{"compound": "Os3Si", "space_group": "Fm-3m", "method": "HSE06 hybrid DFT", "V/N [Å3/atom]": 13.7}
{"compound": "HfFeRhAl", "space_group": "F-43m", "method": "HSE06 hybrid DFT", "calculated E_gap [eV]": 1.09}